orthorhombic CoGa₄IrSc₂ (Amm2, No. 38)
functional: AM05
calculated band-gap energy: 0.00 eV

trigonal As₂Ge₂Te₅ (P3̄m1, No. 164)
functional: HSE06
calculated band-gap energy: 0.54 eV

Na2CaHfTe4 (P2/m), +2% biaxial strain in the (010) plane, other dimensions held
functional: r2SCAN
calculated band-gap energy: 0.55 eV

tetragonal Au₂MgSiTe₄ (I4̄2m, No. 121)
functional: TASK
calculated band-gap energy: 0.84 eV